According to r²SCAN, Zn$_{2}$Cr$_{3}$O$_{8}$ [C2/m] has a near-Fermi-level density of states (DOS, window half-width ≈ 0.4 eV) of 0.308 states/eV per atom, a degree of spin polarisation around E$_{F}$ of 100 % and a highest spin magnetic moment among all atomic sites of 1.965 μ_B. According to vdW-DF3-opt2, a (10$\bar{1}$0)-oriented Hf$_{6}$ZrTi$_{2}$ surface [P6/mmm] (t$_{film}$ = 16.8 Å) (remark: doubtful: it includes the strain energy of another functional's geometry) has a surface energy γ of 2.20 J m-2. At the r²SCAN level, a neutral O interstitial in LaAu7Zn5 [C2] (26-atom cell) shows a near-Fermi-level density of states (DOS, window half-width ≈ 0.4 eV) of 0.300 states/eV per atom. According to PET-OMAD-S (machine-learned potential), $\mathrm{Cl_{Se}}$ (site 1 of 4) in CdZn$_{5}$S$_{2}$Se$_{4}$ [P3m1] (1 out of 12) has a substitution energy E$_{sub}$ of 0.42 eV. At the PBEsol level, neutral $\mathrm{V_{Si}}$ (next to 2 Ge, 3 Ti and 4 Zr) in ZrTiSiGe [Pm] (calculated in a cell of 32 atoms) shows a near-Fermi-level density of states (DOS, window half-width ≈ 0.4 eV) of 0.532 states/eV per atom. According to r²SCAN, the (001) surface of BaNCOI [Pnma] (17.7 Å film) has a computed minimum direct band gap of 4.677 eV. At the r²SCAN+SOC level, a (110)-oriented Pt$_{4}$PdZn$_{5}$ surface [P4/mmm] (t$_{film}$ = 8.0 Å) (remark: doubtful: it includes the strain energy of another functional's geometry) shows a surface energy γ of 1.77 J m-2. According to PBEsol, $\mathrm{H_{O}}$ (site 4 of 5) in Sr$_{2}$Ta$_{2}$O$_{7}$ [Cmcm] (1 out of 28) has a substitution energy E$_{sub}$ of 4.87 eV.